Q: What does HSE06 hybrid DFT give for the (112̄0) surface plane of ordered Cd₀.₅Zn₀.₅S₀.₇₅Se₀.₂₅ (R3m) (4.0 Å film)?
A: The ionization potential (IP) is 6.6 eV.